First-principles data

AlBAs2(11-20) surface (R3m), 16.4 Å slab; LAK; E_vac − E_VBM: 4.83 eV
TaWS4 (Cm), isolated sheet, 1-layer; MS2; E_vac − E_VBM: 5.89 eV
wurtzite Si0.5Ge0.5(10-10) surface, hydrogen-terminated film, 13.6 Å thick; HSE06@PBE (remark: doubtful: the k-mesh, or the interpolation on it, may be too coarse); E_vac − E_VBM: 4.64 eV
ordered Ge0.5Si0.5O2(100) surface (Cmmm), 9.2 Å slab; PBEsol+D3(BJ); E_vac − E_VBM: 7.75 eV
monoclinic Cu2GeS3(010) surface (Cc), 5.6 Å slab; DFT-r2SCAN; E_vac − E_VBM: 5.32 eV
Hg2ZnSeTe2(100) surface (Imm2), 4.4 Å slab; PBE+D3(BJ); E_vac − E_VBM: 5.05 eV
2H-WSSe, isolated sheet, 1-layer; PBE+D3(BJ) (remark: doubtful); E_vac − E_VBM: 5.73 eV
K2HgAs(10-10) surface (P6_3/mmc), 9.0 Å slab; DFT-PBEsol; E_vac − E_VBM: 2.40 eV
In2GaS3, isolated sheet; SCAN; E_vac − E_VBM: 6.62 eV
GeSb2SeTe3, sheet; DFT-PBEsol (remark: doubtful); E_vac − E_VBM: 4.47 eV
In4AlP4As(11-20) surface (R3m), 6.2 Å slab; MS2; E_vac − E_VBM: 5.43 eV
CaMoO4(001) surface (I4_1/a), 13.8 Å slab; DFT (LDA); E_vac − E_VBM: 7.63 eV
Janus PtSSe (P3m1), sheet, 1 layer; DFT-PBE (remark: doubtful); E_vac − E_VBM: 5.61 eV
α-PbO (P4/nmm), isolated sheet, 1-layer; revPBE; E_vac − E_VBM: 4.48 eV
NaAg2SbS4(100) surface (I-42m), 12.1 Å slab; PBE+D3(BJ); E_vac − E_VBM: 5.37 eV
ZrSnS4 (P2/m), isolated sheet, 3L; DFT-r2SCAN; E_vac − E_VBM: 6.85 eV